1. clean W(110) vs. a-Si$_{3}$N$_{4}$ bearing 4.3 NH$_{2}$/nm² and 4.3 NH/nm², initial uptake of bis(ethylbenzene)molybdenum after the inhibitor 3-hexyne (100 Pa; a layer with a one-molecule gap in each cell wherever it stays), partial pressure of the precursor: 10 Pa: transition-state theory on rev-vdW-DF2//r²SCAN+rVV10 (no better than guessing on published processes) (remark: this method missed its lab check on sticking probabilities; first steps on ideal surfaces, not a film's selectivity; one patch of a glass that a learned potential made; the slab has a lower form; this approach missed its lab check on selectivity; uptake on Si3N4 is rough; uptake on W(110) is rough) orders of magnitude by which uptake on W(110) is faster than on Si$_{3}$N$_{4}$ at 150 °C 16.2, orders of magnitude by which uptake on W(110) is faster than on Si$_{3}$N$_{4}$ at 250 °C 13.1, orders of magnitude by which uptake on W(110) is faster than on Si$_{3}$N$_{4}$ at 350 °C 11.0